Calculated properties

* free pair of neutral titanium and tantalum atoms, lowest electronic state found, head-on collision, vs. center-of-mass energy: scalar-relativistic CCSD(T) (remark: not checked against measurements; lacks spin-orbit coupling, which matters here) distance of closest approach (at 10 eV) 1.462 Å, distance of closest approach (at 30 eV) 1.285 Å
* an isolated pair of neutral H and K atoms, lowest electronic state found, head-on collision, by centre-of-mass energy: scalar-relativistic ωB97M-V (remark: not checked against measurements) distance of closest approach (at 1000 eV) 0.1303 Å, distance of closest approach (at 3000 eV) 0.0615 Å
* free pair of neutral nitrogen and arsenic atoms, lowest electronic state found, head-on collision, vs. center-of-mass energy: scalar-relativistic CCSD(T) (remark: not checked against measurements) distance of closest approach (at 1 eV) 1.281 Å, distance of closest approach (at 3 eV) 1.243 Å, distance of closest approach (at 10 eV) 1.152 Å, distance of closest approach (at 30 eV) 1.011 Å, distance of closest approach (at 100 eV) 0.800 Å, distance of closest approach (at 300 eV) 0.580 Å
* free pair of neutral potassium and tungsten atoms, lowest electronic state found, head-on collision, vs. center-of-mass energy: scalar-relativistic Hartree-Fock (remark: not checked against measurements) distance of closest approach (at 300 eV) 0.847 Å, distance of closest approach (at 1000 eV) 0.607 Å, distance of closest approach (at 3000 eV) 0.430 Å